First-principles data

Compound  Space group  System  Method  Remark  Result  lab value
rhombohedral Te₂Se  R3m, no. 160  freestanding sheet, 1-layer  HSE06+D3(BJ)  doubtful  ionization potential 5.95 eV  -
monoclinic La₄Ir₂Rh  C2/m, no. 12  -  hybrid DFT (HSE06)  -  calculated band-gap energy 0.00 eV  -
orthorhombic Ba₄AsBr₅  Immm, no. 71  -  DFT (LDA)  doubtful: it includes the strain energy of another functional's geometry  ΔE_f -2.29 eV atom⁻¹  -
orthorhombic Hf₃Se (010) surface  Cmcm, no. 63  film 10.2 angstroms in thickness  DFT (r2SCAN)  -  surface energy γ 2.06 J m-2  -
orthorhombic In₄AlP₄Sb  Imm2, no. 44  neutral Li interstitial (Liᵢ), 30-atom supercell, referenced to the pure elements  DFT-PBEsol  -  E_f 0.04 eV  -
WCrB  Pnma  (001) surface, 10.6 Å film  DFT-PBEsol  -  E_vac − E_F 4.60 eV  -
tetragonal Sr₂Pd₄GeBi₃  P-4m2, no. 115  neutral missing Bi atom (V_Bi) (5-fold site), 30-atom supercell, referenced to the pure elements  PET-OMAD-S (machine-learned potential)  -  E_f 1.71 eV  -
monoclinic Hg₂ZnSTe₂  Cm, no. 8  Cl incorporated on the Te sublattice (Cl_Te) (site 2 of 4), 1/12 substitution  hybrid DFT (HSE06)  -  calculated widest DOS gap near the Fermi level E_F 0.244 eV; calculated energy separation between the highest filled and lowest empty states 0.000 eV  -
tetragonal CaAgAl₆  P4/mmm, no. 123  -  r²SCAN+rVV10  -  DOS near E_F (about ±0.4 eV) 0.224 states/eV per atom  -
2H-NbS2  P63/mmc  -  r²SCAN+SOC  -  DOS near E_F (about ±0.4 eV) 0.689 states/eV per atom  -
trigonal Ni₂AgIn₂ (11-20) surface  P3m1, no. 156  film 4.3 angstroms in thickness  hybrid DFT (HSE06)  doubtful: it includes the strain energy of another functional's geometry  surface energy γ 1.02 J m-2  -
HfTiO4  Pnc2  neutral Hf-on-Ti antisite, 24-atom cell  RS-DDH  -  calculated widest DOS gap near the Fermi level E_F 5.380 eV; calculated energy separation between the highest filled and lowest empty states 5.380 eV  HfTiO4 (orthorhombic, Pbcn): optical gap 3.42 eV (film, annealed, indirect allowed transition, XPS Hf:Ti 0.38:0.62, optical absorption)
triclinic Sr₆Al₃GaAs₈  P1, no. 1  -  DFT (r2SCAN)  -  atomic volume 27.0 Å^3/atom  -
Ag6AsPSe8  Pm  -  PET-MAD-S 1.6 (machine-learned potential)  -  ΔE_f -0.14 eV atom⁻¹  -
monoclinic La₄InCl₅  C2/m, no. 12  neutral missing La atom (V_La) (next to 5 Cl and 1 In), 30-atom supercell, referenced to the pure elements  TM  doubtful: it includes the strain energy of another functional's geometry  E_f 1.24 eV  -
tetragonal Ca₂InBi₅  I4/mmm, no. 139  neutral Ca on the In site (Ca_In), simulation box of 32 atoms  DFT (LDA)  -  DOS near E_F (about ±0.4 eV) 0.516 states/eV per atom  -
MoBr4  C2/m  Se substituting for Br (site 1 of 3), 1 in 24  r²SCAN+rVV10  -  total spin moment per cell 5 μ_B; maximum site-projected spin moment 0.814 μ_B  -
tetragonal Tl₂HgSiTe₄  I-42m, no. 121  -  hybrid DFT (HSE06)  -  unit-cell edge length a 8.561 Å; cell parameter along the c axis 7.145 Å; density 7.279 g/cm³; mean nearest-neighbour distance 2.828 Å; avg. distance from Hg to its 4 NNs 2.869 Å  a = 8.393, c = 7.04 Å (tetragonal), density 7.687 g/cm³ (tetragonal, X-ray density)
tetragonal Y₅Pd₄In (101) surface  P4/mmm, no. 123  film 6.9 angstroms in thickness  rev-vdW-DF2  -  DOS near E_F (about ±0.2 eV) 0.713 states/eV per atom  -
BaCa3Pd2O6  C2  -  hybrid DFT (HSE06)  -  calculated band-gap energy 2.18 eV  -
monoclinic Fe₂Pt₂PdNi₂  C2/m, no. 12  -  r²SCAN+rVV10  -  DOS near E_F (about ±0.2 eV) 0.764 states/eV per atom; spin polarization ratio near the Fermi energy -64.81 %; maximum site-projected spin moment 3.203 μ_B  -
monoclinic Hf₂Se₃ (010) surface  P2₁/m, no. 11  film 5.5 angstroms in thickness  DFT-PBEsol  -  E_vac − E_F 4.40 eV  -
monoclinic Hf₂TiSnTe₂S₆  Pm, no. 6  -  rev-vdW-DF2  -  DOS near E_F (about ±0.4 eV) 0.240 states/eV per atom; Hf₂TiSnS₈–Hf₂TiSnTe₈ mixing energy (P2/m endmembers as reference) -6.178 meV atom⁻¹  -
cubic MnHg₃Se₄  P-43m, no. 215  Au incorporated on the Mn sublattice (Au_Mn), 1/4 substitution  DFT (r2SCAN)  -  unit-cell edge length a 6.106 Å; average bond length at the dopant site (4 nearest neighbors) 2.568 Å; ΔV_atom/V_atom -0.085 %  -
MoPt3Pd3  P63/m  -  optB88-vdW  -  DOS near E_F (about ±0.4 eV) 0.909 states/eV per atom  -
trigonal AlGeP (11-20) surface  P3m1, no. 156  film 5.9 angstroms in thickness  DFT (r2SCAN)  -  mean nearest-neighbour distance 2.349 Å; film thickness (nucleus to nucleus) 4.652 Å; minimum interatomic distance 2.297 Å  -
SrGeF6  Fm-3m  -  DFT-PBEsol  -  ν_VRH 0.330  -
tetragonal Pt₃Cu₂  P4/m, no. 83  neutral missing Pt atom (V_Pt) (next to 6 Cu and 6 Pt), simulation box of 30 atoms  hybrid DFT (HSE06)  -  DOS near E_F (about ±0.4 eV) 0.537 states/eV per atom  -
tetragonal EuHBr (100) surface  P4/nmm, no. 129  film 4.1 angstroms in thickness  DFT-PBEsol  -  total magnetic moment per atom 2.33 Bohr magnetons per atom  -
cubic KRbCd₂F₆  Fm-3m, no. 225  -  AM05  -  G_VRH 22.40 GPa; aggregate Young's modulus Y (VRH) 59.47 GPa; ν_VRH 0.328; longitudinal acoustic velocity (polycrystalline average) 4.456 km/s; speed of sound (shear waves, polycrystal) 2.256 km/s; θ_D from elastic constants 290.1 K  -
monoclinic W₂Mo₂GeSi₇  Cm, no. 8  neutral missing W atom (V_W) (next to 2 Ge and 8 Si), 36-atom supercell, referenced to the pure elements  DFT (r2SCAN)  -  E_f 3.06 eV  -
rhombohedral IrPt₃Ni₃ (0001) surface  R-3, no. 148  film 8.6 angstroms in thickness  HISS  -  total magnetic moment per atom 0.86 Bohr magnetons per atom  -